First-principles data

barium yttrium oxide (BaY2O4) (Pnma) was studied in HSE06 with independent particles, where its Abbe number on HSE06's bands equals 44.3, its electronic permittivity by independent particles on HSE06's bands equals 3.64 and its absorption coefficient at 193 nm on HSE06's bands equals 9.11 per μm.
ZnMnO3 (R-3) was studied in HSE06 with independent particles, where its Abbe number on HSE06's bands equals 14.3, its electronic permittivity by independent particles on HSE06's bands equals 5.42 and its absorption coefficient at 248 nm on HSE06's bands equals 64.80 per μm.
Within HSE06 with independent particles, La3TbO6 (R-3) is found to have a Abbe number on HSE06's bands of 41.5, an electronic permittivity by independent particles on HSE06's bands of 3.60 and an absorption coefficient at 193 nm on HSE06's bands of 15.91 per μm.
Within HSE06 with independent particles, magnesium chromate (MgCrO4) (Cmcm) is found to have a Abbe number on HSE06's bands of 17.4, an electronic permittivity by independent particles on HSE06's bands of 4.19 and an absorption coefficient at 193 nm on HSE06's bands of 52.06 per μm.
Ag5ScF8 (C2) was studied in HSE06 with independent particles, where its Abbe number on HSE06's bands equals 33.1, its electronic permittivity by independent particles on HSE06's bands equals 2.80 and its absorption coefficient at 193 nm on HSE06's bands equals 14.63 per μm.
Within HSE06 with independent particles, Ti2SnO6 (P-31m) is found to have a Abbe number on HSE06's bands of 23.2, an electronic permittivity by independent particles on HSE06's bands of 4.79 and an absorption coefficient at 193 nm on HSE06's bands of 74.16 per μm.
Rb2KMoCl6 (Fm-3m) was studied in HSE06 with independent particles, where its Abbe number on HSE06's bands equals 34.4, its electronic permittivity by independent particles on HSE06's bands equals 2.73 and its absorption coefficient at 193 nm on HSE06's bands equals 41.05 per μm.
Within HSE06 with independent particles, LiCrSi2O6 pyroxene (C2/c) is found to have a Abbe number on HSE06's bands of 52.5, an electronic permittivity by independent particles on HSE06's bands of 2.96 and an absorption coefficient at 193 nm on HSE06's bands of 14.64 per μm.